{"compound": "HfZr2S6", "space_group": "P-3m1", "system": "neutral S-site vacancy (next to 3 Hf, 3 S and 1 Zr), 36-atom cell, from the pure elements", "method": "TPSS", "remark": "doubtful: it includes the strain energy of another functional's geometry", "energy of formation [eV]": -0.72}